First-principles data

According to r2SCAN+SOC, the (100) facet of CeRuSi3 (cerium ruthenium silicide) [I4mm] (4.1 Å thin film) (remark: doubtful: it includes the strain energy of another functional's geometry) has a surface energy of 1.53 J m⁻².